Crystal & Symmetry & System & Functional & E$_{surf}$ [J/m²] \\
\hline
MnFeAl & P4/nmm & (001) surface & DFT-r2SCAN & 2.02 \\
(103)-oriented Sn$_{2}$Te$_{3}$ surface & Pnma, #62 & - & DFT-r2SCAN & 0.12 \\
(11$\bar{2}$)-oriented Ta$_{2}$NiAs surface & P2$_{1}$/m, #11 & ISPIN = 1 & DFT-PBEsol & 1.97 \\
(010)-oriented Pr$_{2}$GeAs surface & Cmcm, #63 & - & DFT-r2SCAN & 0.78 \\